Calculated properties

[r2SCAN meta-GGA] tetragonal Ti4W8Au3 (space group I4/mmm, tetragonal): net magnetization = 0.00 Bohr magnetons per atom
[r2SCAN meta-GGA] hexagonal CaWN2 (space group P63/mmc, hexagonal), anion: N: ΔE_rxn for hydrolytic decomposition yielding NH3 = -1.69 eV per H₂O
[r2SCAN meta-GGA] rhombohedral Co18Ni14IrCu11 (space group R-3m, rhombohedral), (0001) facet: r2SCAN E_ads(CH4, molecular) = -0.09 eV
[r2SCAN+rVV10] rhombohedral Na2Sr3LaCuZn4Si5 (space group R3m, rhombohedral): shear modulus μ = 40 GPa, Young modulus = 94 GPa
[r2SCAN meta-GGA] rhombohedral LuHf2TaC4 (space group R-3m, rhombohedral) (remark: the magnetic order is undecided): net magnetization = 0.00 Bohr magnetons per atom
[r2SCAN+rVV10] BCN (space group Pm): E_f = -0.83 eV/atom
[r2SCAN meta-GGA] SrZrSb (space group P4/nmm): mass density = 5.64 g/cm3, formation energy ΔEcp relative to the most competing phases = 89 meV/atom, E_coh = 4.21 eV/atom, N(EF) = 0.33 per eV per atom
[r2SCAN meta-GGA] monoclinic ordered NaCuMg0.5Zn0.5Te2 (space group Pm, monoclinic): E_f = -0.67 eV/atom
[r2SCAN meta-GGA] orthorhombic TaBe (space group Cmcm, orthorhombic), (130) facet: work function = 4.75 eV
[HSE06 hybrid DFT] monoclinic La5YSc4Al5SiO23N (space group C2, monoclinic): calculated energy gap = 3.61 eV
[r2SCAN meta-GGA] CuCr2Cl6 (space group Cm): E_f = -1.26 eV/atom
[r2SCAN meta-GGA] orthorhombic calcium magnesium oxide (space group Pnma, orthorhombic): net magnetization = 0.00 Bohr magnetons per atom
[r2SCAN meta-GGA] tetragonal ScPt6Bi2 (space group I4mm, tetragonal): shear modulus μ = 43 GPa, Young modulus = 116 GPa
[r2SCAN+rVV10] triclinic Bi15AuO8F32 (space group P1, triclinic): E_f = -2.31 eV/atom
[r2SCAN meta-GGA] monoclinic vanadyl arsenate (space group Cc, monoclinic): shear modulus μ = 37 GPa, Young modulus = 90 GPa
[r2SCAN+rVV10] tetragonal Y4GaS3 (space group I4/mmm, tetragonal): surface energy of the most stable facet and termination = 0.92 J/m², work function ϕ of the energetically favoured termination of the easiest-to-form crystal face = 3.10 eV